DFT results

Formula & Case & Theory & Result \\
\hline
perfect crystal of bcc Mo & (112) planes pulled apart along their normal at 0 K, in-plane lattice constrained, no shear, smallest repeat cell with slip ruled out, positive for tension & DFT (r2SCAN) & normal stress (at 0% strain) -0.1 GPa; normal stress (at 3% strain) 11.5 GPa; normal stress (at 6% strain) 20.5 GPa; normal stress (at 9% strain) 27.5 GPa; normal stress (at 12% strain) 32.7 GPa; normal stress (at 15% strain) 36.4 GPa \\
a perfect crystal of fcc Cu & pulled normal to (210) at 0 K with the lateral lattice held and no shear, in its smallest cell, which allows no slip, tension positive & DFT (r2SCAN) & normal stress (at 31.5% strain) 22.7 GPa; normal stress (at 33% strain) 22.6 GPa; normal stress (at 36% strain) 22.5 GPa; normal stress (at 39% strain) 22.4 GPa \\